Simulation summary

Calculations on SrCaI4 (space group P2/m) (biaxially strained by +2% in the (100) plane, cell otherwise fixed) with rev-vdW-DF2 yield a total energy per atom referenced to zero strain of 3.688 meV per atom and a half-trace of the in-plane stress tensor (compression negative) of 0.656 GPa.
With r²SCAN, we obtain for InGa3P3As (space group R3m) ((0001) biaxial strain, ε = -1.5%) a total energy per atom referenced to zero strain of 5.511 meV per atom and a half-trace of the in-plane stress tensor (compression negative) of -2.719 GPa.
With r2SCAN+rVV10+SOC, we obtain for K2CaCdSb2 (space group P-4m2) (-1.2% uniaxial strain along [100]) a total energy per atom referenced to zero strain of 0.695 meV per atom and an applied uniaxial stress (σ > 0 for tension) of -0.548 GPa.
With PET-MAD-S 1.6 (machine-learned potential), we obtain for MgCd3SeTe3 (space group Pmm2) (uniaxially strained by +1% along [010]) a total energy per atom referenced to zero strain of 0.365 meV per atom and an applied uniaxial stress (σ > 0 for tension) of 0.350 GPa.
Calculations on B4N2PAs (space group P3m1) (+1.5% shear strain between [11-20] and [0001]) with HSE yield a total energy per atom referenced to zero strain of 1.024 meV per atom and a shear stress component of 2.398 GPa.
With PET-OMat-S (machine-learned potential), we obtain for HfAl5 (space group Cmmm) (uniaxially strained by -1% along [001]) a total energy per atom referenced to zero strain of 0.568 meV per atom and an applied uniaxial stress (σ > 0 for tension) of -1.049 GPa.
With PET-OMat-S (machine-learned potential), we obtain for NbVFe (space group Imma) ((010) biaxial strain, ε = -2.4%) a total energy per atom referenced to zero strain of 14.00 meV per atom and a half-trace of the in-plane stress tensor (compression negative) of -6.985 GPa.
Calculations on Rb2Ca2SbBi (space group P4mm) (uniaxially strained by -1.5% along [100]) with SevenNet-0 (machine-learned potential) yield a total energy per atom referenced to zero strain of 0.502 meV per atom and an applied uniaxial stress (σ > 0 for tension) of -0.243 GPa.
With PET-MAD-S 1.6 (machine-learned potential), we obtain for InGa5P3Sb3 (space group P3m1) ((11-20) biaxial strain, ε = -1%) a total energy per atom referenced to zero strain of 1.983 meV per atom and a half-trace of the in-plane stress tensor (compression negative) of -1.253 GPa.
With r²SCAN, we obtain for Pb6SSe5 (space group C2/m) ((100) biaxial strain, ε = -0.5%) a total energy per atom referenced to zero strain of 0.355 meV per atom and a half-trace of the in-plane stress tensor (compression negative) of -0.388 GPa.
Calculations on MgZnPb2Br8 (space group C2/m) (-3% uniaxial strain along [010]) with rVV10 yield a total energy per atom referenced to zero strain of 3.192 meV per atom and an applied uniaxial stress (σ > 0 for tension) of -1.135 GPa.
Calculations on TiRhAs (space group F-43m) (uniaxially strained by -1% along [111]) with MACE-MPA-0 (machine-learned potential) yield a total energy per atom referenced to zero strain of 0.670 meV per atom and an applied uniaxial stress (σ > 0 for tension) of -1.222 GPa.
Calculations on SrCaGe2Se4 (space group P2/m) ((001) biaxial strain, ε = -1.2%) with r2SCAN+rVV10 yield a total energy per atom referenced to zero strain of 2.044 meV per atom and a half-trace of the in-plane stress tensor (compression negative) of -1.093 GPa.
With GGA-PBEsol, we obtain for InTaO4 (space group Cmmm) (-1% uniaxial strain along [100]) a total energy per atom referenced to zero strain of 1.790 meV per atom and an applied uniaxial stress (σ > 0 for tension) of -4.293 GPa.
Calculations on GeSiO4 (space group Cmmm) (+2% biaxial strain in the (001) plane) with r²SCAN yield a total energy per atom referenced to zero strain of 9.023 meV per atom and a half-trace of the in-plane stress tensor (compression negative) of 8.593 GPa.
With r²SCAN, we obtain for KIrS2 (space group R3m) (uniaxial strain ∥ [0001]: +3%, transverse dimensions constant) a total energy per atom referenced to zero strain of 5.530 meV per atom and an applied uniaxial stress (σ > 0 for tension) of 2.849 GPa.
With WC, we obtain for 4H-zinc sulphide (space group P6_3mc) (uniaxially strained by -0.8% along [0001]) a total energy per atom referenced to zero strain of 0.549 meV per atom and an applied uniaxial stress (σ > 0 for tension) of -1.117 GPa.
With EAM (force field), we obtain for Au4Al3 (space group I4/mmm) (+1.8% shear deformation between [110] and [001]) (remark: doubtful: it relaxed to a cell whose proportions differ from the given one's by over 8%) a total energy per atom referenced to zero strain of 0.518 meV per atom and a shear stress component of 0.524 GPa.
Calculations on TiAl3-type Pd3In (space group I4/mmm) (uniaxially strained by +2.25% along [110]) with PET-OMat-S (machine-learned potential) yield a total energy per atom referenced to zero strain of 2.026 meV per atom and an applied uniaxial stress (σ > 0 for tension) of 1.690 GPa.
With vdW-DF-C09, we obtain for Li2TlAlSe4 (space group I-4) (-1% biaxial strain in the (001) plane) a total energy per atom referenced to zero strain of 0.497 meV per atom and a half-trace of the in-plane stress tensor (compression negative) of -0.319 GPa.
With GGA-PBEsol, we obtain for sodium gallate (NaGaO2) (space group I-42d) ((100) biaxial strain, ε = -3%) a total energy per atom referenced to zero strain of 9.809 meV per atom and a half-trace of the in-plane stress tensor (compression negative) of -4.205 GPa.
Calculations on Ga5Al3TeSe7 (space group P3m1) (-1.5% biaxial strain in the (0001) plane) with rVV10 yield a total energy per atom referenced to zero strain of 3.865 meV per atom and a half-trace of the in-plane stress tensor (compression negative) of -1.606 GPa.
With PET-MAD-S 1.6 (machine-learned potential), we obtain for SrMgAl4 (space group P6/mmm) (uniaxially strained by +2% along [11-20]) a total energy per atom referenced to zero strain of 1.968 meV per atom and an applied uniaxial stress (σ > 0 for tension) of 1.414 GPa.
With r²SCAN, we obtain for Cd3Zn2Se3STe (space group Cm) (uniaxially strained by +1% along [010]) a total energy per atom referenced to zero strain of 0.449 meV per atom and an applied uniaxial stress (σ > 0 for tension) of 0.539 GPa.